Q: What does GGA-PBE give for half-Heusler ScAuSn?
A: The longitudinal sound velocity v_l (polycrystalline) is 4.130 km/s, the polycrystalline transverse sound velocity is 2.246 km/s and the Debye temperature from elastic constants is 262.2 K.

Task: estimate the MS2 result for rock salt PbTe in Fm-3m.
Answer: longitudinal sound velocity v_l (polycrystalline) 3.102 km/s, polycrystalline transverse sound velocity 1.815 km/s and Debye temperature from elastic constants 186.2 K
In experiments on it, the longitudinal speed of sound is 2910 m/s (300 K, ultrasonic pulse-echo), the transverse speed of sound is 1610 m/s (rock-salt, ultrasonic) and the Debye temperature is 136 K (from elastic constants, ultrasonic wave velocity).

Q: What does GGA-PBEsol give for Cs2SnI6 in Fm-3m?
A: The longitudinal sound velocity v_l (polycrystalline) is 1.924 km/s, the polycrystalline transverse sound velocity is 1.043 km/s and the Debye temperature from elastic constants is 99.02 K.

Q: What does LDA+SOC give for NbRuSb half-Heusler?
A: The longitudinal sound velocity v_l (polycrystalline) is 5.587 km/s, the polycrystalline transverse sound velocity is 2.788 km/s and the Debye temperature from elastic constants is 350.4 K.

Task: estimate the EAM (force field) result for Co1 Mo1 Pt1 Ti1 in F-43m (remark: not the ground state).
Answer: longitudinal sound velocity v_l (polycrystalline) 4.484 km/s, polycrystalline transverse sound velocity 1.921 km/s and Debye temperature from elastic constants 262.1 K

Task: estimate the EAM (force field) result for Cu3 Ni1 in Pm-3m.
Answer: longitudinal sound velocity v_l (polycrystalline) 4.900 km/s, polycrystalline transverse sound velocity 2.618 km/s and Debye temperature from elastic constants 384.5 K

Task: estimate the GGA-PBEsol result for beta-tin Si.
Answer: longitudinal sound velocity v_l (polycrystalline) 7.702 km/s, polycrystalline transverse sound velocity 4.059 km/s and Debye temperature from elastic constants 547.6 K
When Si (Fd-3m) is measured, the Debye temperature is 640 K (bulk value). When Si (cubic, Fd-3m) is measured, the longitudinal speed of sound is 9 km/s. When Si (diamond, Fd-3m) is measured, the transverse speed of sound is 5845 m/s (298 K).

Task: estimate the SevenNet-0 (machine-learned potential) result for Sn3 Te4 Zn1 in Pm-3m.
Answer: longitudinal sound velocity v_l (polycrystalline) 3.041 km/s, polycrystalline transverse sound velocity 1.592 km/s and Debye temperature from elastic constants 169.7 K